Calculated properties

SOCl₂ on clean monoclinic HfO₂(1̄11), coverage 0.76 per nm², reacted: split into SOCl (on Hf and O) and Cl (on Hf), 1 S-Cl bond opened by r2SCAN+rVV10 (remark: not checked against measurements; other products may be lower) -> reactive adsorption energy from the gas (negative if exothermic) -3.23 eV
single manganese adatom at an A-type step, with its square microfacet, on Pt(111) by PBEsol (remark: the same calculation in r2SCAN+rVV10 missed its lab check on barriers) -> hopping barrier on the upper terrace 0.162 eV, hopping barrier along the step's foot 0.633 eV, barrier for descending the step by a hop, from its upper edge 0.404 eV, Ehrlich-Schwoebel barrier by a hop (descent saddle less terrace saddle) 0.234 eV, barrier for descending the step by exchange, from its upper edge 0.457 eV, Ehrlich-Schwoebel barrier by exchange (descent saddle less terrace saddle) 0.287 eV
polar orthorhombic HfO₂ (space group Pca2_1) with 6.25% of the cations replaced by Y and 3.12% by W, unstressed, one Hf₂₉Y₂WO₆₄ special quasi-random structure, single-domain, long axis labelled 1, positive 3 along the polarization relative to the fluorite parent phase by r2SCAN (remark: not checked against measurements) -> piezoelectric constant d33 -1.7 pm/V, piezoelectric constant d31 -4.7 pm/V, piezoelectric constant d32 -1.8 pm/V, piezoelectric constant d15 -3.5 pm/V, piezoelectric constant d24 6.8 pm/V, piezoelectric constant d33,f of a clamped film (along c) -3.46 pm/V
amorphous In-Ga oxide (In:Ga = 1:5), Ga atom (bonded to 4 O; 3.71 Å from the defect) (the higher in coupling of 2 such) at interstitial H (charge +1; as a hydroxyl; nearest metals Ga at 2.5 Å, Ga at 2.6 Å, In at 2.8 Å, Ga at 2.8 Å and In at 2.9 Å) by HSE06 on r2SCAN geometries (remark: such values missed their lab check; a learned potential made the glass) -> quadrupole coupling C_Q of ⁷¹Ga 8.0 MHz